DFT results

Q: What does rev-vdW-DF2 give for Ru(dmbd)(CO) adsorbed on Ru(10-11) (dmbd: 2,3-dimethylbutadiene) (remark: this method missed its lab check)?
A: The energy of formation from Ru(s), CH$_4$(g), H$_2$O(g) and H$_2$(g) is 4.59 eV.

Q: What does rev-vdW-DF2 give for SiHBr2 adsorbed on Mo(110) (remark: this method missed its lab check; some starts fell apart, so it may be short-lived)?
A: The formation energy E$_f$ with respect to gaseous HBr, SiH$_4$ and H$_2$ is -3.57 eV.